First-principles data

crystal, symmetry, functional, remark, theoretical band gap [eV]
La3ZnO6, Cmc21, HSE, -, 0.7
cesium hexafluoroplatinate(IV), P-3m1, HSE, -, 5.0
DyFe2Si2, I4/mmm, r²SCAN, 4f levels left out, 0.0
K2AlF5·H2O, Cmcm, HSE, -, 8.3
Pr4SmN5, I4, HSE, 4f levels left out, 0.7
Sr3TiVO7, I4mm, GW (G0W0@HSE06), -, 2.4
Fe3GaN, R-3m, HSE, -, 0.0
K2CaEuSb2, P-4m2, HSE, -, 1.9
HfZrTiPd4P4, Pm, r²SCAN, -, 0.0
NaCa2MoF8, Cmmm, HSE, -, 4.6
NaBa3Pu2O9, Cm, HSE, -, 2.5
C9H9N3O5, P2_1, r²SCAN+rVV10, -, 2.4